Calculated properties

Task: estimate the rev-vdW-DF2 result for CH3O* dissociation to HCHO* + H* at the (111) surface of molybdenum (remark: not checked against measurements).
Answer: ΔE of reaction with adsorbates at infinite separation -0.14 eV